{"formula": "As2 Ba1 In2", "sg": "P2/m, monoclinic", "xc": "r2SCAN+rVV10", "E_f [eV/atom]": -0.8}
{"formula": "O6 Sr2 V1 W1", "sg": "I4/m, tetragonal", "xc": "r2SCAN+U", "E_f [eV/atom]": -2.9}
{"formula": "Ga1 Hg2 Se4 Tl1", "sg": "I222, orthorhombic", "case": "gap: HSE06, wavelength: 589, thickness: 500", "xc": "r2SCAN with independent particles and HSE06's gap", "ε∞ (IPA)": 7.05}
{"formula": "As1 Eu1 Li1", "sg": "Pnma, orthorhombic", "xc": "DFT-r2SCAN", "largest site-resolved magnetic moment [Bohr magnetons]": 6.86, "spontaneous magnetization [T]": 1.24, "magnitude of the spin polarisation P at the Fermi energy [%]": 100, "ferromagnetic stabilization energy relative to the lowest competing magnetic order [meV per magnetic atom]": 15}
{"formula": "B2 Ce1 Os3", "sg": "P6/mmm, hexagonal", "xc": "DFT-PBE", "net spin moment [μB per atom]": 0.0}
{"formula": "Ag1 Br2 Cu1", "sg": "I-42d, tetragonal", "xc": "DFT-r2SCAN", "clamped-ion permittivity ε∞ computed with the r2SCAN functional": 4.87}
{"formula": "Br5 I1 Mg3", "sg": "P31m, trigonal", "xc": "DFT-HSE06", "computed band gap Eg [eV]": 5.3}
{"formula": "Mn2 U1", "sg": "C2/m, monoclinic", "xc": "DFT-r2SCAN", "E_f [eV/atom]": 0.2}
{"formula": "RuSb2Te", "sg": "P-1", "xc": "r2SCAN+rVV10", "E_f [eV/atom]": -0.3}
{"formula": "Al1 Ba2 O6 Sb1", "sg": "Fm-3m, cubic", "xc": "DD-r2SCANH with spin-orbit coupling", "lowest direct band-to-band transition energy minus band gap in DD-r2SCANH [eV]": 0.00}
{"formula": "Al2 Ga1 Li3 Y3", "sg": "P-62m, hexagonal", "xc": "DFT-PBE", "average volume per atom [Å³/atom]": 22}
{"formula": "K1 Na1 O4 S1", "sg": "Cc, monoclinic", "xc": "DFT-HSE06", "computed band gap Eg [eV]": 6.9}
{"formula": "BaCrSb3", "sg": "Cmcm", "xc": "DFT-PBE", "average volume per atom [Å³/atom]": 31}
{"formula": "Ba1 Hg2 Sn2", "sg": "I4/mmm, tetragonal", "case": "temperature: 300", "xc": "PET-MAD, anharmonic (SCPH), static frequency at 300 K, on a structure that the potential relaxed and DFT didn't", "static SCPH frequency of the lowest zone-center optical mode at 300 K using an MLIP [cm⁻¹]": 30}
{"formula": "Ba1 Bi1 Cs1", "sg": "P4/nmm, tetragonal", "xc": "r2SCAN+rVV10", "calculated density [g/cm3]": 4.93, "energy relative to competing phases [meV atom⁻¹]": 49, "cohesive energy (E_coh) [eV/atom]": 2.74}
{"formula": "Fe1 Li2 S2", "sg": "P3m1, trigonal", "xc": "DFT-PBE", "average volume per atom [Å³/atom]": 16}